Simulation summary

FeCoAl<sub>2</sub> (Fm-3m, No. 225), (110) slab, 10.0-Å-thick slab
functional: GGA-PBEsol
near-Fermi-level density of states (DOS, window half-width ≈ 0.2 eV): 1.045 states/eV per atom
spin polarisation of the electronic states near the Fermi level: -40.02 %
largest on-site spin moment: 1.995 Bohr magnetons

TiIrSi (Pnma, No. 62), neutral Ti<sub>Ir</sub> center, periodic cell with 24 atoms
functional: r²SCAN
remark: doubtful: the average over energy may be far from the value at the Fermi level itself, and can even change the other way
near-Fermi-level density of states (DOS, window half-width ≈ 0.4 eV): 0.580 states/eV per atom